{"compound": "MoP (molybdenum phosphide)", "space_group": "P-6m2, no. 187", "system": "free-standing 1.13 nm thick (11-20) film, 7 atomic planes, ordered array of 5.6 O adatoms per nm² on the upper surface, at 300 K, current flow in the [0001] direction", "method": "PBEsol on rescaled r2SCAN geometries", "remark": "not checked against measurements; functionals differ widely on its moments; for the clean film: very sensitive to the Fermi level", "G_bal/G_bal,clean along the same crystal direction": 0.976}